First-principles data

Task: estimate the LDA (SIESTA, on a learned potential's structure, single-ζ) result for a Σ5(100) twist grain boundary in copper.
Answer: specific resistance 0.156 fΩ m²